compound  symmetry  case  functional  density of states within about 0.2 eV of the Fermi level [states/eV per atom]  mean Fermi velocity [10⁵ m/s]
TiTa3  Immm  at 8 GPa  DFT-r2SCAN  1.504  3.640